We ran r2SCAN shifted to the HSE06 gap on Ce2N2Te (No. 139) and found that its calculated offset of the absorption onset above the band gap is 0.09 eV, its threshold energy for direct absorption of 10 per micrometer is 1.72 eV, its direct absorption coefficient at 589 nm is 25 per μm and its ideal solar cell efficiency for a 0.5 μm thick absorber with direct absorption only is 29.8 %.